KBrF2 in P63/mmc by r²SCAN+D3(BJ) → formation energy per atom -1.96 eV atom⁻¹